TaRe (#221) (compare: elements) was studied in RPBE, where its V_0 (RPBE) equals 16.63 A^3/atom and its E_form (GGA-RPBE) equals -0.419 eV atom⁻¹.